Calculated properties

Calculations on an O vacancy near the interface of monoclinic HfO2(001) on amorphous SiO2 (0.2 Å into the monoclinic HfO2 from interface 1, at a site bonded to 2 Hf + 1 Si) with TASK (remark: one site in one model; one charge is only metastable; the same calculation in HSE06 missed its lab check) yield a transition level above valence band of monoclinic HfO2 (-1/-2) of 5.62 eV.